Computed values

| crystal | symmetry | theory | result |
|---|---|---|---|
| GeOF2 | #52 | r²SCAN+rVV10 | magnitude of the O quadrupole coupling constant 7.36 MHz; highest NQR transition frequency for O 1.99 MHz; principal EFG component Vzz at the F site 17.3 ×10²¹ V/m²; asymmetry parameter of the electric field gradient at F 0.06 |
| Ni2Mn3Nb(PO4)6 | #1 | r²SCAN+U | shortest P–O distance 1.49 Å; shortest Mn–O distance 1.85 Å; shortest Nb–O distance 1.89 Å; shortest Ni–O distance 2.05 Å |
| TlUTe2Cl | #11 | r²SCAN+rVV10 | mean Bader atomic volume of thallium 32.7 Å3; mean Bader atomic volume of uranium 22.3 Å3; mean Bader atomic volume of tellurium 43.5 Å3; mean Bader atomic volume of chlorine 34.5 Å3 |
| Pd2Pt5Ag | #55 | r2SCAN | unscreened intraband plasma energy 4.35 eV; minimum Drude plasma frequency over polarization directions 4.15 eV; negative of the ratio of the real to the imaginary part of the permittivity at 633 nm 0.97; solar energy absorption of an opaque layer 23 %; light transmittance τv of a 10 nm layer 19 %; energy width ΔE of the hyperbolic window 0.00 eV |